DFT results

crystal & space group & case & method & calculated E$_g$ [eV] \\
\hline
La-123 (Ba$_2$Cu$_3$LaO$_7$) & - & biaxial ε$_∥$ = -1%, (001) plane & r2SCAN meta-GGA & 0.00 \\
As$_2$GaIn$_3$P$_2$ & Amm2, orthorhombic & pressure: 0.5 GPa & GLLB-SC & 0.68 \\